| crystal | system | functional | remark | quadrupole coupling C_Q of ¹⁷O [MHz] |
|---|---|---|---|---|
| melt-quenched amorphous InGaZnO$_4$ (quench rate 3 K/ps) | O atom (bonded to 1 In, 1 Ga and 1 Zn; 3.62 Å from the defect) at interstitial H (charge +1; as a hydroxyl; nearest metals Zn at 2.4 Å, Zn at 2.5 Å, In at 2.6 Å, Ga at 2.9 Å and In at 3.0 Å) | LAK on r2SCAN geometries | such values missed their lab check; a learned potential made the glass; includes a lasting rearrangement of the glass | 3.20 |